We ran r2SCANh on Ba2InUS6 [P21/c] and found that its largest local moment is 1.19 μ_B, its volume magnetization μ$_{0M}$ is 0.00 T and its ferromagnetic stabilization energy relative to the lowest competing magnetic order is -5 meV per magnetic atom.